Calculated properties

monoclinic Gd₂O₃, neutral O monovacancy (VO), 2a site (0, 0, 0), O-rich conditions; r²SCAN; unrelaxed formation energy: 6.77 eV; change of net moment: 0.0 μB
tetragonal HgBeSe₂ [I4̄2d], Hg monovacancy (VHg); HSE; transition level above valence band (+2/0): 0.46 eV; transition level below conduction band (+2/0): 1.40 eV; transition level above valence band (0/-2): 0.58 eV; transition level below conduction band (0/-2): 1.28 eV
trigonal Sr₂Zn₂O₂SeS [P3m1], O monovacancy (VO), 1c site (2/3, 1/3, 0.94); r²SCAN with HSE06 band edges (remark: further charges may be stable); unpaired electrons (charge +2): 0.00; unpaired electrons (charge +1): 1; unpaired electrons (charge 0): 0.00
Ca2ZnSi2O7 [P-421m], (100) surface, ending in O over Ca, from the bulk band edges; HSE; electron affinity: 2.42 eV
tetragonal Pt₄Zn₃Al(101) surface [I4/mmm], terminated by half a plane of Zn, with Pt, Zn, Pt and Al beneath; r²SCAN; outer atoms move out from slab middle (Zn): -0.10 Å
tetragonal Hf₃GeO₈ [I4̄2m], Tb at the Hf position (TbHf), crystallographic site 2a located at 0, 0, 0; r²SCAN with HSE06 band edges (remark: further charges may be stable); unpaired electrons outside 4f shells (charge 0): 1; unpaired electrons outside 4f shells (charge -1): 0.00
CuBSe2 [Pna21], Be on B's site, in the growth that favours it most; r²SCAN with HSE06 band edges; formation energy with Fermi level in mid gap: -0.80 eV
LiTl2AsS4 [Fddd]; r²SCAN+rVV10; layer ionisation energy: 5.99 eV; layer electron affinity: 3.61 eV; layer thickness between outermost nuclei: 2.63 Å; layer spacing in the crystal: 5.77 Å; shortest contact between layers: 3.59 Å
tetragonal BiGa₂S₄ [P4/nnc], As at the S position (AsS), in the growth limit that most favours this defect; r²SCAN with HSE06 band edges; formation energy with Fermi level at valence band top (charge +1): 0.71 eV; formation energy with Fermi level at valence band top (charge 0): 1.35 eV; formation energy with Fermi level at valence band top (charge -1): 2.30 eV
CuAlS1.786Se0.214 [I-42d], random alloy; r²SCAN; energy of formation: -0.94 eV/atom
orthorhombic WO₂Cl₂ [Pmc2₁], excess electron self-trapped as a small polaron; r²SCAN+rVV10; trapping energy: 0.12 eV; level below conduction band: 0.69 eV; distortion energy: 0.57 eV
β1-Cu₃Al [Fm3̄m], dilute Nb impurity; r²SCAN (remark: it replaces Cu); heat of solution at saturation: 1.43 eV; change of volume: 10.1 Å³ per solute atom
Fe3PtN [Pm-3m]; r²SCAN; sizes of spin moments (with spin-orbit coupling, Fe): 2.66 μB; sizes of spin moments (with spin-orbit coupling, Pt): 0.44 μB; net spin moment (with spin-orbit coupling): 8.78 μB per formula unit
zinc blende BN, Mn diffusing interstitially, doubly positive, unpaired electrons: 1; r²SCAN (remark: If the spin changes on the way, to 3 unpaired electrons, the barrier in r2SCAN could be as low as 2.72 eV; If the spin changes on the way, to 3 unpaired electrons, the barrier in HSE06 could be as low as 2.59 eV); migration barrier (in all three dimensions): 2.83 eV
ScInSi2O7 [C2/m], random alloy; HSE; calculated band gap: 5.49 eV
orthorhombic LiNb₃O₈ [Cmcm], H interstitial (Hᵢ), in the growth limit that most favours this defect; r²SCAN with HSE06 band edges (remark: further charges may be stable); formation energy with Fermi level in mid gap: -0.68 eV
tetragonal DyRh₂Ge₂(103) surface [I4/mmm], Rh-terminated, with Ge beneath; r²SCAN; outer atoms move out from slab middle (Rh): -0.37 Å
rhombohedral SrCaNF [R3m], Co at the Ca position (CoCa); r²SCAN with HSE06 band edges; transition level above valence band (0/-1): 2.28 eV; transition level below conduction band (0/-1): 0.57 eV
Li2Pt(IO3)6 [P3], self-trapped electron; r²SCAN; trapping energy: 0.83 eV; level below conduction band: 1.86 eV; distortion energy: 1.03 eV; hopping barrier: 0.43 eV
stannite-type Cu₂CdSnSe₄, Sn monovacancy (VSn); r²SCAN with HSE06 band edges; unpaired electrons (charge +2): 0.00; unpaired electrons (charge +1): 1
monoclinic GeIrSe [P2₁], Ir monovacancy (VIr), crystallographic site 2a located at 0.28, 0.64, 0.04; r²SCAN with HSE06 band edges; unpaired electrons (charge 0): 1; unpaired electrons (charge -1): 0.00
(Ta₀.₇₅Nb₀.₂₅)₂Se₃ [P2₁/m], randomly mixed alloy; r²SCAN; volume: 20.6 Å³/atom
tetragonal Pt₅SnSi(112) surface [P4/mmm], terminated by 2 Pt, with PtSnSi beneath; r²SCAN; work function: 5.22 eV
triclinic ZnIn₂TeSe₃ [P1], Te monovacancy (VTe); DD-RSH-CAM; transition level above valence band (+2/0): 0.54 eV; transition level below conduction band (+2/0): 1.44 eV